First-principles data

formula  system  method  remark  result
clean monoclinic HfO₂(001) surface  F atom (bonded to C, and to Hf of the surface; F-C 1.43 Å, F-surface Hf 2.43 Å) of intact adsorbed hexafluorobutadiene, coverage 0.95 per nm²  r2SCAN ΔSCF on r2SCAN+rVV10 geometries  its lab check passed, but had no case like this; the surface is metastable, as it has a lower form; at best metastable, as a reacted form is lower; a bond of the surface opens  F 1s binding energy (referenced to the vacuum level of the adsorbate-free surface, calibrated to one measured line) 692.91 eV
H/Si(111) (1 ML, one H on each top Si)  F atom (in C2H2F3O2; bonded to C; one of 3 alike) of reacted CF3COOH (turned into C2H2F3O2 (with H from the slab, on Si)), coverage 0.87 per nm²  PBEsol ΔSCF on r2SCAN+rVV10 geometries  other products may be lower  F 1s binding energy (referenced to the vacuum level of the adsorbate-free surface, calibrated to one measured line) 692.77 eV
amorphous HfO2 on amorphous InGa3Zn2O8  added F atom (bonded to 1 Zn at 2.12 Å and 1 Hf at 2.12 Å with an angle of 124°; at the interface) at an O vacancy with added 2 F (charge 0; 0.3 Å into the amorphous HfO2 from the interface) in a stack  HSE06 ΔSCF  atoms' shifts narrowly missed their lab check; one small model of the interface  F 1s core level to amorphous InGa₃Zn₂O₈ VBM energy separation (calibrated to one measured peak) 682.15 eV
bare W(110)  F atom (bonded to C; one of 3 alike) of intact adsorbed hexafluorobutadiene, coverage 0.88 per nm²  PBEsol ΔSCF on r2SCAN+rVV10 geometries  its lab check passed, but had no case like this; at best metastable, as a reacted form is lower  EB(F 1s) (EF = 0, calibrated to one experimental line) 685.93 eV
uncovered (0001) face of cobalt  F atom (bonded to 3 Co of the surface; one of 2 alike) of the adsorbed product of the step WF5* → WF4* + F* (earlier: WF6 dissociates at its bond to F), coverage 1.19 per nm²  RPBE ΔSCF on r2SCAN+rVV10 geometries  its lab check passed, but had no case like this; the product may have lower forms  EB(F 1s) (EF = 0, calibrated to one experimental line) 683.69 eV
(0001) face of SiC (4H polytype) in which every outermost silicon atom carries one hydrogen atom  F atom (in HF, which has no bond to the surface; bonded to H; donating an H bond to F) of reacted F2 (split into F (on Si) and HF (with H from the slab, with no bond to the surface)), coverage 1.02 per nm²  r2SCAN ΔSCF on r2SCAN+rVV10 geometries  other products may be lower  F 1s binding energy (referenced to the vacuum level of the adsorbate-free surface, calibrated to one measured line) 691.52 eV
SiO₂/4H-SiC (polar faces, model 4)  added F atom (bonded to 1 Si at 1.64 Å; 1.7 Å into the amorphous SiO2 from the interface at the Si face (0001) of 4H-SiC) at a regular C-C bond with added F (charge -1; 0.2 Å into the 4H-SiC from the interface at the Si face (0001) of 4H-SiC) in a stack  HSE06 ΔSCF  atoms' shifts narrowly missed their lab check; one small model of the interface; the passivant doesn't stay bonded at the defect  F 1s BE (vs. 4H-SiC VBM, calibrated to one measured line) 682.66 eV
HfO₂ layer on the (001) surface of germanium  added F atom (bonded to 1 Ge at 1.78 Å; 0.9 Å into the amorphous HfO2 from the interface) at a Ge dangling bond (backed by three Ge) with added F (charge 0; 0.1 Å into the amorphous HfO2 from the interface) in a stack  PBEsol ΔSCF on HSE06 geometries  atoms' shifts narrowly missed their lab check; one small model of the interface; includes a wider rearrangement of the stack; atoms move off their sites  Ge-VBM-referenced F 1s binding energy Eb with single-line calibration to experiment 683.68 eV